Simulation summary

* TiAu<sub>4</sub> (I4/mmm): r²SCAN (remark: doubtful: it relaxed to a cell whose proportions differ from the given one's by over 8%) enthalpy of formation -0.13 eV atom⁻¹
* zinc nitride fluoride (I4<sub>1</sub>/amd): LDA enthalpy of formation -0.97 eV atom⁻¹
* Zn4CdS3Se2 (I4mm): vdW-DF-cx enthalpy of formation -0.65 eV atom⁻¹
* HfTaNb (P3m1): HSE06 (remark: doubtful: it includes the strain energy of another functional's geometry) enthalpy of formation 0.10 eV atom⁻¹
* ScZrRuIr (F-43m): HSE06 (remark: doubtful: it includes the strain energy of another functional's geometry) enthalpy of formation -1.07 eV atom⁻¹
* CoAsTe (Pmn2<sub>1</sub>): HSE06 (remark: doubtful: it includes the strain energy of another functional's geometry) enthalpy of formation -0.27 eV atom⁻¹
* NaBrCl<sub>2</sub> (R-3m): r²SCAN (remark: doubtful: it relaxed to a cell whose proportions differ from the given one's by over 8%) enthalpy of formation -0.97 eV atom⁻¹
* Gd<sub>3</sub>GaC (Pm-3m): PET-OMat-S (machine-learned potential) enthalpy of formation -0.44 eV atom⁻¹
* Ti<sub>2</sub>LiAl<sub>3</sub> (Cmmm): LDA enthalpy of formation -0.33 eV atom⁻¹
* La6Zr3O2 (I4/mmm): LDA (remark: doubtful: it includes the strain energy of another functional's geometry) enthalpy of formation -0.66 eV atom⁻¹
* Sb<sub>6</sub>S<sub>2</sub>Se<sub>2</sub>Te<sub>5</sub> (C2/m): rVV10 enthalpy of formation -0.19 eV atom⁻¹
* ordered GeS<sub>1.5</sub>Se<sub>0.5</sub> (Pm): rVV10 enthalpy of formation -0.23 eV atom⁻¹